Computed values

We ran r2SCAN on PbGdF₅ [C2/c] and found that its paramagnetic Curie–Weiss temperature is -0.63 K.
We ran r²SCAN+rVV10 on Ca₅Sb₂As [Pnma] and found that its antimony electric field gradient (Vzz) is 3.47 ×10²¹ V/m², its antimony electric field gradient (EFG) asymmetry parameter is 0.67, its magnitude of the Sb quadrupole coupling constant is 45.6 MHz, its position of the highest-frequency peak in the antimony NQR spectrum is 12.7 MHz, its arsenic electric field gradient (Vzz) is 5.72 ×10²¹ V/m² and its arsenic electric field gradient (EFG) asymmetry parameter is 0.02.
We ran r2SCAN on Ca₂HgAsP [Cmc2₁] and found that its n(P 3p) per atom summed over filled states is 4.7 and its mean energy of the filled phosphorus 3p states measured from the valence band edge is -2.05 eV.
We ran r2SCAN on Ca2MgCu3Ga4 [P-4m2] and found that its lightness (L*) is 89, its CIELAB a* is -6, its b* is 22 and its chroma in the CIE L*a*b* colour space is 23.
When Sr2Cu3AgGa4 [P-4m2] is calculated with r2SCAN, the width of the energy range where the principal components of Re ε differ in sign is 0.00 eV and the average interband dielectric loss factor ε″ over the 800–2500 nm band is 34.
When La2MnN3 [P1] is calculated with r2SCAN, the n(La 5d) per atom summed over filled states is 1.5, the DOS-weighted average of E − EF over occupied La 5d states is -3.11 eV, the n(La 4f) per atom summed over filled states is 0.2, the DOS-weighted average of E − EF over occupied La 4f states is -2.25 eV, the n(Mn 3d) per atom summed over filled states is 5.2 and the DOS-weighted average of E − EF over occupied Mn 3d states is -3.35 eV.
We ran r2SCAN on Sc₆Ru₅In [Immm] and found that its plasma frequency is 4.06 eV, its square root of the mean-square Fermi velocity is 5.40 ×10⁵ m/s, its ρ0λ product is 16.9 ×10⁻¹⁶ Ω m², its min. plasma freq. is 3.74 eV, its highest plasma frequency ωp in any direction is 4.46 eV and its resistivity scaling figure of merit ρλ for the best axis is 14.2 ×10⁻¹⁶ Ω m².
When Li₂FePuO₆ [R3] is calculated with r²SCAN+U, the distance to the convex hull is 41 meV/atom, the mass per unit volume is 6.38 g/cm3 and the energy of formation including the spin-orbit interaction is -2.295 eV/atom.
When Gd₃AlVS₇ [P6₃] is calculated with r2SCAN, the Bader volume averaged over Gd sites is 16.6 Å^3, the Bader volume averaged over Al sites is 4.9 Å^3, the Bader volume averaged over V sites is 10.5 Å^3 and the Bader volume averaged over S sites is 26.6 Å^3.
We ran r²SCAN+rVV10 on C₁₁H₁₁N₃O₆S [Cc] and found that its nearest-neighbour spacing d(C–C) is 1.37 Å and its O–S nearest-neighbor distance is 1.46 Å.
We ran r2SCAN on La₃RuAl₃Ge₂ [P6̄2m] and found that its average interband dielectric loss factor ε″ over the 800–2500 nm band is 17.
When C₈H₇Cl₂N₃S [P1̄] is calculated with r²SCAN+rVV10, the effective mass mn* for electrons 10° away from [101̄] is 2.8 m_e, the effective mass mn* for electrons 18° away from [111] is 2.9 m_e and the me* at 15° from b is 6.5 m_e.